{"formula": "COOH adsorbed on Ru(10-15) precovered with 8.9 O per nm²", "case": "1.35 nm² cell", "xc": "RPBE//rev-vdW-DF2", "remark": "the same calculation in rev-vdW-DF2 missed its lab check on clean surfaces; the search may have missed a lower arrangement of the layer", "formation energy (gas-phase references: H2O, CH4, H2) [eV]": 2.50, "coverage-induced change in adsorption energy from the clean surface (positive if weaker) [eV]": 1.02}